{"compound": "magnesium hexafluorotitanate (MgTiF6)", "space_group": "P-31c, #163", "system": "uniaxial strain ε = +1.5% along [0001]", "method": "PBEsol", "energy relative to the unstrained cell [meV/atom]": 0.803, "uniaxial stress, positive in tension [GPa]": 1.411}
{"compound": "Zr2Al3Ni", "space_group": "R-3m, #166", "system": "at the lattice parameters of Zr2Fe3Ni", "method": "HSE06", "calculated band gap [eV]": 0.00}
{"compound": "PtAg6", "space_group": "I4/mmm, #139", "method": "HISS", "calculated band gap [eV]": 0.00}
{"compound": "CuAgP2O4", "space_group": "P1, #1", "method": "MACE-MPA-0 (machine-learned potential)", "bulk modulus [GPa]": 44}
{"compound": "NaLi2CrO4", "space_group": "I-42m", "system": "at 7.5 GPa", "method": "HSE06", "net magnetic moment [μB per atom]": 0.12}
{"compound": "arsenic trichloride (AsCl3)", "space_group": "R-3, #148", "system": "pressure: 6 GPa", "method": "G0W0+BSE", "refractive index at 589 nm with excitons": 2.309}
{"compound": "Ti6Ga2O", "space_group": "Fm-3m", "method": "optB88-vdW", "volume [Å³ per atom]": 14.9}
{"compound": "Co2AlGa2", "space_group": "P-3m1, #164", "system": "at the lattice parameters of Co2AlSi2", "method": "r2SCAN+rVV10", "density of states within about 0.2 eV of the Fermi level [states/eV per atom]": 0.684}
{"compound": "PbIn2O4", "space_group": "Fd-3m, #227", "method": "PBEsol", "Poisson's ratio (Hill average)": 0.407, "longitudinal speed of sound in a polycrystal [km/s]": 4.526, "transverse speed of sound in a polycrystal [km/s]": 1.792, "elastic Debye temperature [K]": 244.6, "hole mass (harmonic mean over directions) [m_e]": 1.319}
{"compound": "InTe2", "space_group": "Cmcm, #63", "method": "HSE06+D3(BJ)", "remark": "doubtful", "density of states within about 0.2 eV of the Fermi level [states/eV per atom]": 0.299}
{"compound": "carbonyl sulfide (COS)", "space_group": "R3m, #160", "method": "HSE06+D3(BJ)", "bulk modulus [GPa]": 6}
{"compound": "YSc2Sn4", "space_group": "Immm", "method": "PBEsol", "bulk modulus [GPa]": 65}
{"compound": "Pt6GaGe", "space_group": "I-42m, #121", "system": "(001) in-plane biaxial strain of +0.8%", "method": "PBEsol", "volume [Å³ per atom]": 15.0}
{"compound": "HfOSe", "space_group": "P4/nmm, #129", "system": "(110) in-plane biaxial strain of -1.5%", "method": "HSE06", "calculated band gap [eV]": 1.50}
{"compound": "Pd6AuCu2Sn3", "space_group": "Pmmm, #47", "system": "(010) in-plane biaxial strain of -2.25%", "method": "optB88-vdW", "calculated band gap [eV]": 0.00}
{"compound": "Ru3Ir", "space_group": "Pmm2, #25", "method": "r2SCAN", "formation energy [eV per atom]": -0.05}
{"compound": "Ga2Al4P3Sb3", "space_group": "P-4m2, #115", "method": "PBEsol", "volume [Å³ per atom]": 24.3}
{"compound": "Ti3Rh", "space_group": "Cmcm, #63", "method": "HSE06", "volume [Å³ per atom]": 15.6}
{"compound": "FrKMnF5", "space_group": "Pmmm, #47", "method": "r2SCAN", "shear modulus (Hill average) [GPa]": 11.08, "Young's modulus (Hill average) [GPa]": 28.93, "largest spin moment on one atom [μB]": 3.409, "Poisson's ratio (Hill average)": 0.306, "longitudinal speed of sound in a polycrystal [km/s]": 3.027, "transverse speed of sound in a polycrystal [km/s]": 1.601}
{"compound": "LaZn4Ga2", "space_group": "Cmmm", "system": "at 20 GPa", "method": "r2SCAN+SOC", "density of states within about 0.2 eV of the Fermi level [states/eV per atom]": 0.245}
{"compound": "ferberite (FeWO4)", "space_group": "P2/c", "method": "PBEsol+DMFT", "largest lasting moment of a d shell in the paramagnet [μB]": 3.786, "largest instantaneous moment of a d shell [μB]": 3.820}
{"compound": "MnNi7", "space_group": "P4/mmm", "method": "r2SCAN", "calculated band gap [eV]": 0.00}
{"compound": "NaSrRhF6", "space_group": "P312", "system": "+2.4% biaxial strain in the (0001) plane, other dimensions held", "method": "DD-RSH-CAM", "remark": "doubtful: the step to a band edge, which was taken from another method's bands, may not hold here", "calculated band gap [eV]": 9.42}
{"compound": "W5Te8", "space_group": "C2/m, #12", "system": "+1.5% [001] uniaxial strain, lateral dimensions fixed", "method": "PET-OMat-S (machine-learned potential)", "energy relative to the unstrained cell [meV/atom]": 2.000, "uniaxial stress, positive in tension [GPa]": 1.737}
{"compound": "W2MoS5Te", "space_group": "P3m1, #156", "method": "vdW-DF2", "remark": "doubtful: it includes the strain energy of another functional's geometry", "formation energy [eV per atom]": -0.60}
{"compound": "Fe4Pd4Ni5", "space_group": "I4/m, #87", "method": "PET-OMat-S (machine-learned potential)", "shear modulus (Hill average) [GPa]": 61.70, "Young's modulus (Hill average) [GPa]": 165.0, "elastic constant C11 [GPa]": 234.5, "elastic constant C12 [GPa]": 128.2, "elastic constant C13 [GPa]": 149.3, "elastic constant C33 [GPa]": 201.2}
{"compound": "HfPdMn", "space_group": "I4mm, #107", "method": "BEEF-vdW", "remark": "not the ground state", "net magnetic moment [μB per atom]": 1.10}
{"compound": "MgSc2SiO6", "space_group": "R-3, #148", "method": "r2SCAN", "elastic constant C33 [GPa]": 267.6, "elastic constant C44 [GPa]": 85.07, "Poisson's ratio (Hill average)": 0.242, "longitudinal speed of sound in a polycrystal [km/s]": 8.481, "transverse speed of sound in a polycrystal [km/s]": 4.945, "elastic Debye temperature [K]": 762.1}
{"compound": "BaLa2O4", "space_group": "Cmcm, #63", "system": "uniaxial strain ε = +0.75% along [100]", "method": "GW (G0W0 from r2SCAN)", "calculated band gap [eV]": 3.91}
{"compound": "NiAu8", "space_group": "I4/mmm", "system": "+2% uniaxial strain along [100], other dimensions held", "method": "PBEsol", "density of states within about 0.2 eV of the Fermi level [states/eV per atom]": 0.400, "energy relative to the unstrained cell [meV/atom]": 4.033, "uniaxial stress, positive in tension [GPa]": 3.845}
{"compound": "Hf2PtSe6", "space_group": "R-3, #148", "method": "r2SCAN+D3(BJ)", "volume [Å³ per atom]": 24.1}
{"compound": "sulfur (S)", "space_group": "C2221, #20", "method": "DD-RSH-CAM", "calculated smallest direct gap [eV]": 3.149}